Computed values

* La₄MgTi₃O₁₂ (No. 2): r²SCAN+U Bader partial charge averaged over La sites 2.13 e, Bader partial charge averaged over Mg sites 1.75 e, Bader partial charge averaged over Ti sites 2.15 e, Bader partial charge averaged over O sites -1.39 e
* Ca12Bi4N3S (Im-3m): r²SCAN+rVV10 Bader partial charge averaged over Ca sites 1.36 e, Bader partial charge averaged over Bi sites -2.14 e, Bader partial charge averaged over N sites -2.06 e, Bader partial charge averaged over S sites -1.60 e